Computed values

Ru monomer on Mo(110) with a quarter of the first-layer atoms replaced by Pb; GGA-PBEsol (remark: not checked against measurements; the adatom is metastable, as it's lower once it enters or rearranges the surface; the added element's arrangement is assumed); hopping diffusion barrier in the easiest direction 1.339 eV; barrier for exchange with a surface atom 0.582 eV
single Pt atom adsorbed on Cu(111); RPBE (remark: the same calculation in r2SCAN+rVV10 missed its lab check on barriers); hopping diffusion barrier in the easiest direction 0.041 eV
single Ru adatom on a pseudomorphic W monolayer on Ru(0001); RPBE (remark: not checked against measurements; the added element's arrangement is assumed); hopping diffusion barrier in the easiest direction 0.384 eV
isolated Mo atom adsorbed on Ta(110) covered by two pseudomorphic Nb overlayers; GGA-PBEsol (remark: not checked against measurements; the added element's arrangement is assumed); hopping diffusion barrier in the easiest direction 0.394 eV
single Ir atom adsorbed on Co(0001); RPBE (remark: the same calculation in r2SCAN+rVV10 missed its lab check on barriers); hopping diffusion barrier in the easiest direction 0.149 eV
a single Pd adatom on W(110); GGA-PBEsol (remark: the same calculation in r2SCAN+rVV10 missed its lab check on barriers); hopping diffusion barrier in the easiest direction 0.511 eV